Simulation summary

Compound; Symmetry; Method; Result
pyrochlore ferric fluoride; -; r2SCAN+U; net magnetic moment μ 0.00 μ_B/atom
Ni6La12O25; C222; r2SCAN meta-GGA; bulk modulus K 150 GPa